Simulation summary

DFT-PBE run on GeSb2Te4 [R-3m], neutral Te vacancy (next to 3 Sb and 3 Te), 28-atom cell finished: near-Fermi-level density of states (DOS, window half-width ≈ 0.4 eV) = 0.525 states/eV per atom
DFT-r2SCAN run on Ta2NbAlCN3 [Pmm2] (remark: doubtful: the cell and its end members may not have kept one structure) finished: E_mix (ref. Nb3AlCN3 and Ta3AlCN3, both Pmm2) = -20.72 meV atom⁻¹
DFT-PBEsol run on trigonal Te [P3221], Br substituting for Te, 1 in 27 (remark: doubtful) finished: energy of substitution = -0.17 eV
MACE-MPA-0 (machine-learned potential) run on Pb2SSe [P4/mmm], (110) surface, 12.0 Å film finished: surface formation energy = 0.13 J m-2
r2SCAN+D3(BJ) run on α-Ge3N4 (remark: doubtful: it includes the strain energy of another functional's geometry) finished: E_form = -0.21 eV atom⁻¹; vs experiment: Ge3N4 (phase not stated): formation enthalpy -15.1 kcal/mol, or -0.0935 eV/atom (298 K)
PET-OMAD-S (machine-learned potential) run on TaNb3As2P2 [Cm] finished: B_0 = 172 GPa
DFT-PBEsol run on Ti4InAlC2 [P-6m2], neutral Ti-on-In antisite, under -1.5% of biaxial strain in the (0001) plane, 32-atom cell finished: near-Fermi-level density of states (DOS, window half-width ≈ 0.4 eV) = 0.554 states/eV per atom
DFT-PBE run on Ge2Si3C3Sn2 [R3m], (11-20) surface, 5.4 Å film finished: work function = 4.72 eV